Measurements on Li2MnSnS4 (α, orthorhombic, Pna21) find a density of 2.981 g/cm³ (calculated from X-ray cell). At the DFT (PBEsol) level, lithium manganese tin sulfide (Li2MnSnS4) in I-42m, No. 121 shows a density of 3.067 g/cm³, a mean distance to the nearest neighbour of 2.391 Å, a lattice constant a of 5.483 Å, a lattice constant c of 11.38 Å and a mean distance from the Li site to its 4 nearest neighbours of 2.413 Å.